Calculated properties

Crystal & Symmetry & System & Functional & Remark & Result \\
\hline
(110)-oriented NiNb surface & P4/mmm, tetragonal & 5.7 Å thick layer & PET-OMat-S (machine-learned potential) & - & surface energy 2.15 J/m² \\
Pt$_{3}$Cs$_{2}$Te$_{4}$ & Fmmm, orthorhombic & - & r²SCAN & - & electron band mass 0.63 m_e \\
Pb$_{6}$S$_{4}$SeTe & Cm, monoclinic & point defect $\mathrm{Vac_{Pb}}^{0}$ (next to 5 S), 36-atom simulation cell & vdW-DF & - & calculated largest gap near E$_{F}$ 1.004 eV; calculated energy separation between the highest filled and lowest empty states 0.000 eV \\
permingeatite (Cu$_{3}$SbSe$_{4}$) & - & point defect $\mathrm{Pd_{Sb}}$, 1-in-4 replacement & GGA-PBEsol & - & substitution energy 0.29 eV \\
Al$_{5}$In & P4/mmm, tetragonal & point defect $\mathrm{In_{Al}}^{0}$ (site 2 of 3), 54-site supercell, μ_In at the In-rich limit & r²SCAN & - & formation enthalpy 0.84 eV \\
Ga$_{5}$In$_{3}$N$_{4}$As$_{4}$ & P3m1, trigonal & - & GGA-PBEsol & - & compression modulus 87 GPa \\
Ga$_{6}$N$_{2}$PAs$_{3}$ & P1, triclinic & point defect $\mathrm{O_{N}}$ (site 2 of 2), 1-in-4 replacement & LDA & - & density of electronic states g(E) within roughly 0.4 eV on either side of the Fermi level 0.119 states/eV per atom \\
(100)-oriented Tl$_{2}$CaBr$_{4}$ surface & C2/m, monoclinic & 12.2 Å thick layer & HSE & - & calculated E$_{g}$^dir 4.460 eV \\
BaN$_{3}$Cl & P2$_{1}$/m, monoclinic & - & GGA-PBEsol & - & volume per atom 18.7 A^3/atom \\
MoBi$_{6}$O$_{12}$ & R$\bar{3}$, rhombohedral & point defect $\mathrm{P_{O}}$ (next to 2 Bi), 1-in-24 replacement & DD-r²SCANH & doubtful: the cells may differ in a second way, such as a distortion that only some of them made, so their differences needn't come from the stated change & calculated largest gap near E$_{F}$ 2.057 eV; calculated energy separation between the highest filled and lowest empty states 2.057 eV \\
PtNi$_{3}$Si$_{4}$ & Pm, monoclinic & - & r²SCAN & - & formation energy from the elements -0.53 eV per atom \\
Mn$_{2}$SrBaO$_{5}$ & P4/mmm, tetragonal & point defect $\mathrm{Ti_{Mn}}$, 1-in-8 replacement & HSE & not the ground state & density of electronic states g(E) within roughly 0.4 eV on either side of the Fermi level 0.043 states/eV per atom; spin polarization near E$_{F}$ 100 %; total spin magnetic moment of the cell 29 μ_B; highest spin magnetic moment among all atomic sites 3.772 μ_B \\
La8As3PSe4 & C2 & - & r²SCAN & - & volumetric mass density 6.043 g/cm3; average nearest-neighbor distance 3.027 Å; lattice parameter along the a axis 8.682 Å; unit-cell edge length b 17.34 Å; unit-cell edge length c 7.517 Å; lattice angle β of the conventional cell 125.2 degrees \\
Ni$_{2}$Co$_{3}$Si$_{5}$ & P4/mmm, tetragonal & - & PET-OMat-S (machine-learned potential) & - & Hill shear modulus 29.74 GPa; polycrystalline Young's modulus (Hill) 84.83 GPa; c$_{11}$ 206.8 GPa; c$_{12}$ 195.1 GPa; c$_{13}$ 176.6 GPa; c$_{33}$ 214.8 GPa \\
BiIrZr$_{6}$Sb & P$\bar{6}$, hexagonal & - & GGA-PBEsol & - & volume per atom 21.6 A^3/atom \\
Ir$_{3}$MnLa$_{2}$ & R$\bar{3}$m, rhombohedral & point defect $\mathrm{Pt_{Ir}}$, 1-in-12 replacement & HSE & - & density of electronic states g(E) within roughly 0.4 eV on either side of the Fermi level 0.491 states/eV per atom; spin polarization near E$_{F}$ 4.21 %; total spin magnetic moment of the cell 16.31 μ_B; highest spin magnetic moment among all atomic sites 4.181 μ_B \\
Ir$_{2}$HfSc & P4/mmm, tetragonal & point defect $\mathrm{Ag_{Ir}}$, 1-in-16 replacement & HSE & - & density of electronic states g(E) within roughly 0.4 eV on either side of the Fermi level 0.355 states/eV per atom \\
Zn$_{5}$Be$_{2}$S$_{4}$Se$_{3}$ & R3m, rhombohedral & point defect $\mathrm{Zn_{i}}^{0}$, 56-atom simulation cell & r²SCAN & - & total spin magnetic moment of the cell 0.000 μ_B; highest spin magnetic moment among all atomic sites 0.000 μ_B \\
AlB2-type ScB2 & P6/mmm & (10-11) surface, 17.1 Å film & vdW-DF3-opt2 & doubtful: it includes the strain energy of another functional's geometry & surface energy 2.66 J/m² \\
Sb$_{2}$STe$_{2}$ & R$\bar{3}$m, rhombohedral & nanosheet, 2 ML & HSE06+D3 & - & average nearest-neighbor distance 2.920 Å; height difference Δz between the highest and lowest atoms 16.77 Å; mean interlayer distance 9.984 Å \\
(110)-oriented ordered Sr$_{0.5}$Ca$_{0.5}$Ag surface & P4/mmm, tetragonal & 5.3 Å thick layer & GGA-PBEsol & - & calculated bandgap energy 0.00 eV \\
Bi$_{2}$Cu$_{2}$LaS$_{2}$O$_{4}$ & I4/mmm, tetragonal & point defect $\mathrm{Cu_{S}}^{0}$, supercell size: 33 atoms, reference: pure elements & rVV10 & - & formation enthalpy 2.08 eV \\
Al5NAs4 & Cm & - & WC & doubtful & m$_{h}$* (harmonic average over directions) 0.445 m_e \\
Cu3Au-type SnPt$_{3}$ & - & point defect $\mathrm{Y_{Sn}}$, 1-in-8 replacement & HSE & - & substitution energy -2.31 eV \\
Ru$_{9}$Sc$_{18}$Mg$_{25}$Ca$_{2}$ & Pm, monoclinic & distant dopant pair & HSE12s & - & density of electronic states g(E) within roughly 0.4 eV on either side of the Fermi level 0.356 states/eV per atom \\
Ti3Te4 & C2/m & (110) surface, 7.1 Å film & HSE & - & ionization energy 4.77 eV \\
RhZnF$_{6}$ & R$\bar{3}$, rhombohedral & - & HSE & - & calculated energy separation between the highest filled and lowest empty states 2.184 eV; highest spin magnetic moment among all atomic sites 0.693 μ_B \\
(11$\bar{2}$0)-oriented AuPt$_{2}$Sr$_{6}$ surface & P$\bar{3}$1m, trigonal & 11.1 Å thick layer & HISS & doubtful: it includes the strain energy of another functional's geometry & surface energy 0.57 J/m² \\
(010)-oriented Sc$_{2}$Se$_{3}$ surface & P2$_{1}$/m, monoclinic & 3.8 Å thick layer & r²SCAN & - & surface energy 0.48 J/m² \\
ordered GaP$_{0.25}$Sb$_{0.75}$ & P$\bar{4}$3m, cubic & - & PBEsol+D3(BJ) & - & volume per atom 25.6 A^3/atom \\
AlB2-type BaGa2 & P6/mmm & - & GGA-PBEsol & - & volume per atom 27.8 A^3/atom \\
InAl$_{2}$YN$_{4}$ & P2/m, monoclinic & - & r²SCAN+rVV10 & - & m$_{h}$* (harmonic average over directions) 0.596 m_e \\